ZrNb3O6 in R-3 by GW (G0W0 from PBEsol) => calculated band gap 1.81 eV
Mo2WSe6 in C2/m by TASK => calculated band gap 0.00 eV
ordered AlP0.2As0.4Sb0.4 in I-4m2 by WC => calculated band gap 0.82 eV
MgIn2SnAs4 in Fmm2 by HSE06 => calculated band gap 0.90 eV
TiFeNiAl in F-43m by PBEsol => calculated band gap 0.00 eV
CoPtNi2 in P4/mmm by v2-sregTM => calculated band gap 0.00 eV
cinnabar-type HgSe, same cell size and shape as HgS by r2SCAN+D3(BJ) => calculated band gap 0.81 eV; vs measured: unstrained HgSe (F-43m): band gap = 0.0 eV (zero-gap material)
Rb3TaSeTe3 in R3m by MGGAC => calculated band gap 2.12 eV
ZrAgSn in I4/mmm, on the lattice of ZrAgGe by PBEsol => calculated band gap 0.00 eV
MgZnHfO4 in Cm by r2SCAN0 => calculated band gap 5.94 eV
FeRh4ZnSn2 in P4/mmm by HSE12 (remark: not the ground state) => calculated band gap 0.00 eV
In2CaF4 in I4/mmm by M05-2X => calculated band gap 3.59 eV